DFT results

Q: What does r2SCAN+rVV10 with HSE06 band edges give for cubic VN(100) on top of orthorhombic CsS(101) (remark: this method failed a lab check: a barrier's change between two metals on one substrate)?
A: The electron barrier is 0.247 eV and the hole barrier is 2.46 eV.

Task: estimate the r2SCAN+rVV10 result for TiO<sub>2</sub>(110) [P4<sub>2</sub>/mnm]/orthorhombic RuP<sub>2</sub>(010).
Answer: work of separation 0.755 J/m², shortest distance across 1.60 Å and interface dipole -0.0155 eV

Q: What does r²SCAN give for TiTaSi (Fmmm)?
A: The net magnetic moment is 0.00 μB per atom.

Q: What does r2SCAN+rVV10 with HSE06 band edges give for R-3m MgCN2(01-12) on P3221 SiO2(10-10)?
A: The valence offset (film less substrate) is 1.85 eV and the conduction offset (film less substrate) is -0.990 eV.